Crystal	Space group	Theory	Result
Y$_2$NiFeO$_6$	P2$_1$/c	r²SCAN+U	Fe-site V$_{zz}$ 2.27 ×10²¹ V/m²; η$_Q$(Fe) 0.45
C$_{12}$H$_{20}$BPSi	P2$_1$	r²SCAN+rVV10	Si-site V$_{zz}$ -0.51 ×10²¹ V/m²; η$_Q$(Si) 0.44; B-site V$_{zz}$ 1.06 ×10²¹ V/m²; η$_Q$(B) 0.11; B quadrupolar coupling constant C$_Q$ (absolute value) 1.04 MHz; maximum boron nuclear quadrupole resonance (NQR) frequency 0.522 MHz
Bi25FeO39	R3	r²SCAN+U	Fe-site V$_{zz}$ -2.80 ×10²¹ V/m²; η$_Q$(Fe) 0.00
Cs$_2$Pb(TeO$_3$)$_2$	R$\bar{3}$m	r²SCAN	Cs-site V$_{zz}$ -2.08 ×10²¹ V/m²; η$_Q$(Cs) 0.00; Cs quadrupolar coupling constant C$_Q$ (absolute value) 0.172 MHz; maximum cesium nuclear quadrupole resonance (NQR) frequency 0.037 MHz; Pb-site V$_{zz}$ -1.27 ×10²¹ V/m²; η$_Q$(Pb) 0.00
NaAlOS	Pmc21	r²SCAN	S-site V$_{zz}$ -5.64 ×10²¹ V/m²; η$_Q$(S) 0.88; S quadrupolar coupling constant C$_Q$ (absolute value) 9.46 MHz; maximum sulfur nuclear quadrupole resonance (NQR) frequency 5.31 MHz
ordered Zr$_{0.5}$Ti$_{0.5}$Mo$_7$	Cmmm	r²SCAN	Ti-site V$_{zz}$ -0.36 ×10²¹ V/m²; η$_Q$(Ti) 0.77; Ti quadrupolar coupling constant C$_Q$ (absolute value) 2.15 MHz; maximum titanium nuclear quadrupole resonance (NQR) frequency 0.431 MHz
Ti$_5$PdPt$_2$	P$\bar{4}$m2	r²SCAN	Pd-site V$_{zz}$ 15.4 ×10²¹ V/m²; η$_Q$(Pd) 0.00; Pd quadrupolar coupling constant C$_Q$ (absolute value) 246 MHz; maximum palladium nuclear quadrupole resonance (NQR) frequency 73.7 MHz
Zn$_2$MnF$_6$	R3	r²SCAN+U	Mn-site V$_{zz}$ 1.97 ×10²¹ V/m²; η$_Q$(Mn) 0.00; Mn quadrupolar coupling constant C$_Q$ (absolute value) 15.7 MHz; maximum manganese nuclear quadrupole resonance (NQR) frequency 4.72 MHz
Cs$_6$Au$_4$H	P4/mnc	r²SCAN	H-site V$_{zz}$ 0.08 ×10²¹ V/m²; η$_Q$(H) 0.00; H quadrupolar coupling constant C$_Q$ (absolute value) 0.0053 MHz; maximum hydrogen nuclear quadrupole resonance (NQR) frequency 0.004 MHz
CaRu2Zn2B	P4/mmm	r²SCAN	Ca-site V$_{zz}$ -3.25 ×10²¹ V/m²; η$_Q$(Ca) 0.00; Ca quadrupolar coupling constant C$_Q$ (absolute value) 3.21 MHz; maximum calcium nuclear quadrupole resonance (NQR) frequency 0.688 MHz; Ru-site V$_{zz}$ 13.4 ×10²¹ V/m²; η$_Q$(Ru) 0.56
NbSe$_5$	Cmcm	r²SCAN+rVV10	Nb-site V$_{zz}$ -2.72 ×10²¹ V/m²; η$_Q$(Nb) 0.78; Nb quadrupolar coupling constant C$_Q$ (absolute value) 21.0 MHz; maximum niobium nuclear quadrupole resonance (NQR) frequency 3.32 MHz
RbK2(CO3)2	R-3m, No. 166	r²SCAN	Rb-site V$_{zz}$ -8.02 ×10²¹ V/m²; η$_Q$(Rb) 0.00; Rb quadrupolar coupling constant C$_Q$ (absolute value) 25.9 MHz; maximum rubidium nuclear quadrupole resonance (NQR) frequency 13.0 MHz; K-site V$_{zz}$ 1.10 ×10²¹ V/m²; η$_Q$(K) 0.00
NbFeGe	P4/nmm	r²SCAN	Ge-site V$_{zz}$ -0.46 ×10²¹ V/m²; η$_Q$(Ge) 0.00; Ge quadrupolar coupling constant C$_Q$ (absolute value) 2.16 MHz; maximum germanium nuclear quadrupole resonance (NQR) frequency 0.359 MHz
La$_4$MgNi	F$\bar{4}$3m	r²SCAN	Mg-site V$_{zz}$ 0.15 ×10²¹ V/m²; η$_Q$(Mg) 0.00; Mg quadrupolar coupling constant C$_Q$ (absolute value) 0.740 MHz; maximum magnesium nuclear quadrupole resonance (NQR) frequency 0.222 MHz; Ni-site V$_{zz}$ 6.91 ×10²¹ V/m²; η$_Q$(Ni) 0.00
RhNb$_5$Te$_{12}$	C2/m	r²SCAN+rVV10	Rh-site V$_{zz}$ 6.18 ×10²¹ V/m²; η$_Q$(Rh) 0.65
Cu$_3$Zn	P6$_3$/mmc	r²SCAN	Cu-site V$_{zz}$ 0.84 ×10²¹ V/m²; η$_Q$(Cu) 0.85; Cu quadrupolar coupling constant C$_Q$ (absolute value) 4.49 MHz; maximum copper nuclear quadrupole resonance (NQR) frequency 2.50 MHz; Zn-site V$_{zz}$ -0.16 ×10²¹ V/m²; η$_Q$(Zn) 0.00